amorphous HfO2 with 6.7 OH per nm², reaction O-H* + HfI4 → O-HfI3* + HI, 1.19 nm² cell
functional: ωB97M-V//r²SCAN+rVV10
remark: not checked against measurements; one patch of a glass that a learned potential made
reaction energy before product desorption, relative to the separated reactants: -2.70 eV
ΔE_rxn (separated reactants → separated products): -2.11 eV
desorption energy of the gaseous by-product: 0.59 eV

the reaction AlI3* → AlI2* + I* on Al-terminated Al3Ta(110)
functional: r²SCAN+rVV10//rev-vdW-DF2
remark: this method puts whole depositions too far uphill
ΔE of reaction with adsorbates at infinite separation: 0.28 eV